First-principles data

compound  space group  functional  remark  lowest ω<sub>opt</sub>(Γ) (< 0 if imaginary) [cm^-1]
monoclinic InGa<sub>2</sub>AlS<sub>6</sub>  C2/c, #15  PBEsol  -  37.32
Ca2Ag  P-62m  PBEsol  -  50.14
tetragonal FeCoPdNi  P4mm, #99  PBEsol  -  120.9
tetragonal Zr<sub>2</sub>Ti<sub>2</sub>CrN<sub>5</sub>  I4mm, #107  PET-OMat-S (machine-learned potential)  not the ground state  100.2
rhombohedral Hg<sub>4</sub>ZnSe<sub>2</sub>Te<sub>3</sub>  R3m, #160  Stillinger-Weber (force field)  -  23.91
Ag8In3  C2/m  PBEsol  -  45.90
monoclinic Cu<sub>2</sub>HgIn<sub>2</sub>S<sub>5</sub>  Cm, #8  PBEsol  -  30.08
CaLaZn  I4mm  SevenNet-l3i5 (machine-learned potential)  -  80.77
cubic ZrIrCoZn  F-43m, #216  MACE-MPA-0 (machine-learned potential)  -  161.6
PdNi2  P-3m1  MEAM (force field)  -  58.62
MgHgS2  Pmc21  PBEsol  -  24.72
tetragonal Ti<sub>5</sub>Ru<sub>3</sub>  P4/mmm, #123  PET-MAD-S 1.6 (machine-learned potential)  -  81.06